Relaxed structures from a DFT study of interstitial Li at the In core of the 90° Shockley partial in InP (F-43m)

They can include metastable forms and reference structures, such as a clean host or a free molecule. Learned potentials proposed many of the starting structures, and made any amorphous part.

The defect in the dipole's cell (In288LiP288, charge +2, net moment 1 μB), relaxed in r2SCAN:
577
Lattice="20.4103 -20.5032 0.021 22.9027 20.5032 -0.0398 0 0 16.707" pbc="T T T"
P 11.414 -10.667 0.018
P 18.671 -10.678 0.007
In 21.084 -9.823 0.005
In 28.266 -9.809 0.006
P 21.136 -7.263 0.007
P 28.3 -7.258 0.009
In 16.335 -6.408 0.006
In 23.544 -6.396 0.005
In 30.7 -6.425 0.028
P 16.481 -3.851 0.007
P 30.781 -3.861 0.011
P 37.69 -3.93 -0.003
P 23.695 -3.836 0
In 18.931 -2.996 0.004
In 26.102 -2.955 -0.006
P 19.365 -0.459 0.01
In 21.775 0.441 -0.008
In 14.646 0.458 0.028
P 36.872 2.935 -0.012
P 22.064 2.99 -0.005
In 17.334 3.87 -0.003
In 24.486 3.869 -0.01
P 17.414 6.415 0.009
P 24.595 6.423 -0.004
P 31.879 6.362 0.036
In 34.303 7.25 -0.011
In 12.659 7.259 -0.008
In 19.815 7.267 -0.001
In 27.018 7.27 -0.001
P 12.646 9.794 -0.001
P 19.827 9.818 0.005
P 27.054 9.832 -0.009
In 15.041 10.634 0.039
In 22.224 10.682 -0.01
In 29.475 10.691 0.002
P 22.169 13.239 -0.019
P 29.451 13.259 -0.023
In 17.39 14.027 -0.003
In 24.573 14.09 -0.028
In 31.864 3.783 0.11
P 15.003 13.178 0.092
In 33.185 -3.084 0.289
P 33.934 -0.613 0.898
P 36.006 -0.629 1.739
P 12.735 -3.708 1.988
P 30.051 -0.495 2.007
P 6.993 -0.444 2.04
In 4.605 0.427 2.029
In 25.391 0.449 1.996
In 40.843 0.446 2.033
P 11.398 3.085 2.045
In 6.719 3.896 2.034
In 23.217 17.51 2.039
P 22.842 20.058 2.034
P 17.615 -17.509 2.083
In 20.022 -16.648 2.086
P 19.905 -14.095 2.09
P 27.066 -14.063 2.073
In 15.024 -13.268 2.096
In 22.307 -13.237 2.089
P 15.033 -10.687 2.095
P 22.281 -10.682 2.09
P 29.44 -10.662 2.095
In 31.854 -9.889 2.098
In 10.21 -9.77 2.109
In 17.46 -9.83 2.098
In 24.677 -9.816 2.093
P 31.842 -7.356 2.098
P 17.517 -7.262 2.107
P 24.718 -7.263 2.09
P 10.226 -7.178 2.09
In 19.944 -6.41 2.098
In 27.117 -6.415 2.092
In 12.662 -6.304 2.051
P 27.227 -3.859 2.079
P 5.192 -3.847 2.087
P 20.1 -3.848 2.102
In 36.514 -3.141 2.101
In 15.262 -2.976 2.077
In 22.526 -2.97 2.084
In 29.623 -3.035 2.096
In 7.601 -2.944 2.085
P 15.808 -0.46 2.095
P 22.949 -0.43 2.067
In 18.225 0.428 2.091
P 4.359 2.982 2.052
P 18.471 2.978 2.087
P 25.703 2.995 2.065
In 35.54 3.72 2.076
In 28.16 3.827 2.073
In 13.81 3.91 2.101
In 20.882 3.851 2.081
P 35.503 6.318 2.065
P 13.83 6.443 2.093
P 20.99 6.405 2.088
P 28.238 6.394 2.081
In 30.672 7.239 2.129
In 9.034 7.309 2.07
In 16.237 7.259 2.101
In 23.395 7.275 2.084
P 16.237 9.8 2.12
P 23.425 9.832 2.081
P 30.701 9.822 2.092
In 18.631 10.659 2.095
In 25.837 10.686 2.077
P 18.58 13.21 2.094
P 25.796 13.245 2.064
In 20.966 14.083 2.073
In 28.21 14.1 2.065
P 20.832 16.639 2.052
In 34.224 -6.534 2.226
P 33.03 2.886 2.248
P 34.165 -3.998 2.41
In 10.771 0.603 2.493
In 32.353 0.418 2.648
In 8.326 0.595 3.946
In 28.831 0.431 4.039
In 37.082 0.428 3.988
P 26.447 -0.438 4.132
P 39.562 -0.438 4.05
In 1.127 0.433 4.149
P 36.845 2.971 4.145
P 7.866 3.109 4.144
In 39.283 3.839 4.125
In 10.222 4.003 4.127
P 29.499 13.307 4.15
P 24.436 16.648 4.131
In 19.636 17.526 4.129
P 21.219 -17.52 4.172
In 23.61 -16.654 4.172
P 16.271 -14.105 4.177
P 23.497 -14.103 4.178
In 18.69 -13.249 4.177
In 25.884 -13.238 4.176
P 11.416 -10.681 4.189
P 18.674 -10.69 4.179
P 25.848 -10.691 4.18
In 28.24 -9.855 4.186
In 13.83 -9.778 4.175
In 21.086 -9.833 4.179
P 21.14 -7.274 4.179
P 28.245 -7.319 4.183
P 13.859 -7.189 4.164
In 30.659 -6.586 4.193
In 16.311 -6.379 4.19
In 23.544 -6.403 4.177
In 9.018 -6.264 4.178
P 30.641 -4.065 4.168
P 37.702 -3.903 4.203
P 16.433 -3.809 4.202
P 23.688 -3.848 4.17
P 9.042 -3.649 4.154
In 3.935 -2.993 4.168
In 11.608 -2.973 4.172
In 18.903 -2.974 4.182
In 26.092 -2.983 4.165
P 12.368 -0.488 4.16
P 3.537 -0.449 4.158
P 19.32 -0.433 4.217
In 14.762 0.438 4.207
In 21.768 0.438 4.168
P 14.929 2.99 4.176
P 22.069 2.987 4.164
P 29.353 2.95 4.183
In 17.331 3.85 4.185
In 24.494 3.857 4.154
P 17.404 6.4 4.19
P 24.606 6.419 4.165
P 31.874 6.352 4.24
P 10.249 6.521 4.162
In 34.304 7.233 4.16
In 12.658 7.302 4.176
In 19.806 7.257 4.178
In 27.028 7.279 4.165
P 12.641 9.834 4.181
P 19.825 9.809 4.18
P 27.072 9.848 4.162
In 15.052 10.622 4.216
In 22.222 10.68 4.17
In 29.494 10.724 4.172
P 22.172 13.236 4.161
In 17.394 14.046 4.189
In 24.574 14.092 4.151
In 31.847 3.773 4.331
P 15.025 13.157 4.267
In 32.927 -3.121 4.49
P 32.254 -0.633 5.125
P 30.176 -0.629 5.948
P 36.121 -0.5 6.133
P 7.241 -0.368 6.111
In 40.815 0.436 6.14
P 5.227 -3.817 6.246
In 29.584 -3.121 6.241
In 7.644 -2.918 6.224
In 4.781 0.437 6.189
In 25.352 0.463 6.242
In 11.439 0.596 6.217
P 4.39 2.981 6.235
P 11.414 3.106 6.22
In 28.123 3.856 6.243
In 25.847 10.693 6.249
P 25.812 13.257 6.236
In 20.973 14.097 6.246
In 28.226 14.12 6.232
P 20.836 16.655 6.22
In 23.223 17.521 6.217
P 22.848 20.07 6.183
P 17.597 -17.516 6.256
In 20.014 -16.661 6.259
P 19.897 -14.105 6.267
P 27.078 -14.047 6.277
In 15.067 -13.226 6.267
In 22.302 -13.248 6.268
P 15.049 -10.658 6.26
P 22.274 -10.692 6.27
P 29.446 -10.657 6.278
In 31.854 -9.866 6.297
In 10.21 -9.78 6.277
In 17.476 -9.821 6.266
In 24.669 -9.826 6.267
P 17.53 -7.26 6.261
P 24.706 -7.274 6.268
P 31.844 -7.33 6.304
P 10.223 -7.189 6.269
In 19.954 -6.408 6.264
In 27.105 -6.443 6.274
In 12.671 -6.347 6.288
P 20.108 -3.851 6.257
P 27.19 -3.891 6.265
P 12.754 -3.76 6.323
In 22.531 -2.975 6.259
In 36.506 -3.046 6.274
In 15.257 -2.923 6.312
P 22.94 -0.435 6.251
In 18.136 0.434 6.322
P 18.488 2.979 6.271
P 25.68 3.006 6.252
In 20.897 3.849 6.257
In 35.633 3.844 6.275
In 6.737 3.916 6.258
In 13.838 3.912 6.272
P 13.834 6.448 6.258
P 20.999 6.407 6.263
P 28.225 6.415 6.261
P 35.551 6.404 6.25
In 9.051 7.311 6.262
In 16.241 7.264 6.284
In 23.405 7.276 6.253
In 30.657 7.262 6.304
P 16.241 9.806 6.304
P 23.435 9.836 6.255
P 30.694 9.836 6.267
In 18.638 10.656 6.269
P 18.593 13.204 6.267
In 34.237 -6.523 6.371
P 15.669 -0.378 6.429
P 33.214 2.941 6.429
P 34.19 -3.982 6.487
In 33.843 0.467 6.82
In 29.131 0.439 8.188
In 37.359 0.406 8.165
P 21.226 -17.525 8.341
In 23.616 -16.658 8.346
P 8.851 -3.821 8.346
P 23.697 -3.837 8.349
In 3.977 -2.971 8.343
In 11.289 -2.997 8.318
In 26.102 -2.954 8.345
P 10.532 -0.506 8.264
P 19.378 -0.459 8.346
P 39.745 -0.454 8.269
P 3.636 -0.419 8.316
P 26.644 -0.428 8.253
In 1.172 0.429 8.302
In 21.781 0.444 8.33
In 8.159 0.471 8.336
P 36.874 2.938 8.342
P 7.925 3.024 8.327
P 22.073 2.992 8.348
P 29.386 2.98 8.31
In 24.491 3.871 8.343
In 39.287 3.853 8.319
P 24.596 6.425 8.348
P 10.254 6.468 8.334
In 34.301 7.248 8.343
P 27.049 9.831 8.344
In 22.241 10.702 8.344
P 29.436 13.248 8.331
P 22.189 13.26 8.335
In 24.594 14.114 8.326
P 24.47 16.673 8.303
In 19.64 17.495 8.316
P 16.274 -14.091 8.361
P 23.509 -14.101 8.352
In 18.694 -13.242 8.357
In 25.883 -13.193 8.354
P 11.412 -10.671 8.372
P 18.672 -10.681 8.357
P 25.87 -10.647 8.357
In 13.841 -9.817 8.361
In 21.085 -9.825 8.357
In 28.269 -9.804 8.364
P 21.137 -7.265 8.357
P 28.3 -7.255 8.364
P 13.898 -7.245 8.352
In 8.945 -6.384 8.36
In 16.337 -6.408 8.355
In 23.545 -6.397 8.357
In 30.701 -6.424 8.381
P 16.492 -3.85 8.351
P 30.78 -3.86 8.365
P 37.694 -3.926 8.351
In 18.94 -2.993 8.354
P 15.002 3.112 8.364
In 10.279 3.936 8.353
In 17.386 3.911 8.362
P 17.443 6.45 8.368
P 31.877 6.36 8.389
In 12.657 7.277 8.351
In 19.838 7.291 8.354
In 27.018 7.269 8.352
P 12.648 9.809 8.351
P 19.844 9.84 8.359
In 15.045 10.64 8.393
In 29.468 10.682 8.356
P 15.006 13.184 8.445
In 17.393 14.032 8.35
In 31.862 3.781 8.464
In 33.183 -3.083 8.642
In 14.541 0.601 8.562
P 33.929 -0.613 9.252
In 12.074 0.6 9.958
P 36.002 -0.628 10.089
P 12.77 -3.735 10.334
In 25.406 0.451 10.34
P 22.881 20.067 10.347
P 17.626 -17.508 10.433
In 20.035 -16.65 10.433
P 19.909 -14.097 10.44
P 27.076 -14.05 10.431
In 22.311 -13.24 10.439
P 22.282 -10.684 10.442
P 29.445 -10.667 10.447
In 17.461 -9.836 10.447
In 24.677 -9.815 10.447
P 24.718 -7.261 10.445
P 10.23 -7.18 10.448
In 19.947 -6.413 10.447
In 27.115 -6.411 10.446
In 12.676 -6.321 10.409
P 20.108 -3.852 10.449
P 27.224 -3.855 10.433
P 5.225 -3.816 10.447
In 22.532 -2.969 10.435
In 29.622 -3.035 10.45
In 15.297 -2.941 10.418
P 30.047 -0.494 10.36
P 22.971 -0.431 10.4
In 4.774 0.434 10.45
In 40.871 0.449 10.366
P 4.383 2.978 10.417
P 18.508 2.984 10.446
P 25.708 2.998 10.418
P 11.438 3.051 10.417
In 35.538 3.721 10.428
In 28.163 3.829 10.426
In 6.731 3.913 10.397
In 20.905 3.86 10.441
In 13.801 3.967 10.427
P 35.501 6.318 10.419
P 21.005 6.415 10.443
P 28.239 6.396 10.434
In 9.053 7.301 10.413
In 23.407 7.286 10.439
P 23.435 9.844 10.435
P 30.702 9.822 10.445
In 18.641 10.672 10.449
In 25.846 10.7 10.432
P 18.589 13.222 10.447
P 25.811 13.263 10.42
In 20.976 14.093 10.426
In 28.226 14.124 10.424
P 20.845 16.649 10.404
In 23.232 17.517 10.39
In 15.023 -13.27 10.452
P 15.032 -10.69 10.457
In 31.854 -9.883 10.452
In 10.211 -9.77 10.465
P 31.842 -7.351 10.453
P 17.522 -7.27 10.451
In 36.513 -3.139 10.453
In 7.646 -2.927 10.472
P 7.235 -0.379 10.54
P 15.912 -0.445 10.453
In 18.292 0.429 10.452
P 13.845 6.492 10.452
In 30.673 7.24 10.482
In 16.254 7.28 10.456
P 16.248 9.819 10.475
In 34.224 -6.532 10.58
P 33.028 2.886 10.601
P 34.164 -3.996 10.764
In 32.35 0.418 11.003
P 12.359 -0.421 12.318
In 37.083 0.429 12.331
P 39.564 -0.437 12.376
In 28.831 0.433 12.395
P 21.218 -17.52 12.525
In 23.609 -16.654 12.526
P 16.271 -14.105 12.531
P 23.497 -14.103 12.53
In 18.69 -13.249 12.526
In 25.884 -13.237 12.531
P 11.416 -10.678 12.546
P 18.674 -10.689 12.532
P 25.848 -10.69 12.535
In 28.24 -9.855 12.534
In 13.829 -9.771 12.536
In 21.085 -9.831 12.53
P 21.139 -7.273 12.533
P 28.245 -7.319 12.536
P 13.859 -7.181 12.533
In 30.658 -6.586 12.548
In 16.317 -6.391 12.533
In 23.542 -6.4 12.531
In 9.027 -6.249 12.537
P 30.639 -4.064 12.523
P 16.45 -3.829 12.534
P 23.687 -3.844 12.526
P 9.067 -3.635 12.532
In 3.936 -2.995 12.524
In 18.915 -2.98 12.532
In 26.091 -2.979 12.52
In 11.642 -2.896 12.478
P 3.537 -0.45 12.488
P 19.412 -0.451 12.549
P 26.445 -0.433 12.488
In 1.128 0.434 12.479
In 14.768 0.401 12.547
In 21.832 0.44 12.514
P 14.927 2.973 12.492
P 22.085 2.992 12.525
P 29.354 2.952 12.538
P 36.845 2.971 12.495
P 7.867 3.106 12.504
In 17.32 3.842 12.523
In 39.283 3.839 12.473
In 24.505 3.863 12.511
In 10.24 3.965 12.482
P 17.409 6.395 12.541
P 24.613 6.424 12.52
P 10.255 6.495 12.503
In 34.305 7.236 12.514
In 12.652 7.31 12.532
In 19.808 7.257 12.529
In 27.033 7.283 12.519
P 12.638 9.841 12.538
P 19.827 9.81 12.533
P 27.077 9.852 12.516
In 22.223 10.68 12.524
In 29.499 10.73 12.524
P 22.173 13.237 12.514
P 29.507 13.314 12.506
In 17.394 14.048 12.541
In 24.575 14.093 12.506
P 24.437 16.648 12.485
In 19.637 17.527 12.478
P 37.702 -3.901 12.554
P 31.875 6.354 12.594
In 15.051 10.624 12.57
P 15.025 13.16 12.621
In 8.307 0.589 12.693
In 31.848 3.775 12.685
In 32.926 -3.121 12.844
P 32.253 -0.632 13.481
In 10.784 0.619 14.027
P 30.175 -0.628 14.304
P 36.126 -0.499 14.481
In 40.79 0.433 14.474
P 22.811 20.062 14.497
P 17.587 -17.518 14.606
In 20.001 -16.657 14.607
P 19.893 -14.102 14.618
P 27.07 -14.06 14.632
In 15.067 -13.223 14.621
In 22.297 -13.244 14.617
P 15.049 -10.654 14.618
P 22.271 -10.688 14.623
P 29.443 -10.662 14.626
In 10.214 -9.767 14.632
In 17.477 -9.82 14.62
In 24.668 -9.824 14.62
P 17.528 -7.259 14.616
P 24.704 -7.272 14.623
P 10.231 -7.174 14.625
In 19.953 -6.409 14.62
In 27.105 -6.442 14.627
In 12.663 -6.286 14.641
P 5.197 -3.853 14.604
P 20.107 -3.851 14.617
P 27.189 -3.89 14.62
In 29.583 -3.121 14.596
In 15.266 -2.969 14.641
In 22.532 -2.973 14.616
In 36.506 -3.046 14.626
In 7.607 -2.949 14.589
P 6.98 -0.455 14.6
P 22.95 -0.434 14.623
In 4.603 0.429 14.617
In 18.236 0.427 14.627
In 25.36 0.465 14.606
P 4.365 2.984 14.6
P 18.477 2.977 14.618
P 25.685 3.008 14.611
P 11.405 3.084 14.593
In 20.89 3.848 14.61
In 35.635 3.845 14.627
In 6.725 3.899 14.614
In 13.82 3.902 14.562
In 28.126 3.859 14.599
P 13.834 6.437 14.606
P 20.995 6.404 14.617
P 28.229 6.418 14.615
P 35.553 6.405 14.604
In 9.042 7.305 14.589
In 16.237 7.259 14.627
In 23.402 7.27 14.608
P 23.429 9.828 14.61
P 30.699 9.843 14.62
In 18.633 10.65 14.621
In 25.841 10.68 14.604
P 18.587 13.199 14.619
P 25.798 13.24 14.592
In 20.966 14.091 14.598
In 28.212 14.095 14.588
P 20.824 16.648 14.572
In 23.21 17.515 14.567
In 31.851 -9.869 14.654
P 31.843 -7.332 14.66
In 34.235 -6.524 14.725
P 12.736 -3.687 14.673
P 15.814 -0.455 14.673
In 30.661 7.267 14.658
P 16.238 9.801 14.657
P 34.19 -3.982 14.84
P 33.216 2.942 14.783
In 33.847 0.467 15.172
In 29.13 0.44 16.547
In 37.359 0.404 16.519
P 39.746 -0.454 16.623
P 26.642 -0.429 16.619
Li 12.154 1.76 16.647
P 21.197 -17.52 16.695
In 23.586 -16.646 16.699
P 16.274 -14.092 16.713
P 23.497 -14.092 16.705
In 18.693 -13.239 16.712
In 25.877 -13.195 16.705
P 25.867 -10.65 16.709
In 13.837 -9.798 16.712
P 13.888 -7.22 16.7
In 8.961 -6.345 16.71
P 8.884 -3.773 16.695
In 3.939 -3 16.694
In 11.298 -2.82 16.684
P 3.436 -0.47 16.674
P 10.707 -0.288 16.653
In 1.035 0.427 16.657
In 8.172 0.376 16.662
P 7.888 2.961 16.678
P 14.919 3.03 16.694
P 29.388 2.98 16.666
In 39.283 3.852 16.672
In 10.174 3.992 16.668
P 10.238 6.502 16.687
P 24.434 16.645 16.656
In 19.635 17.493 16.67
